compound, symmetry, case, method, work function [eV]
GeSi3C(11-20), No. 166, 5.4 Å film, r2SCAN+SOC, 4.75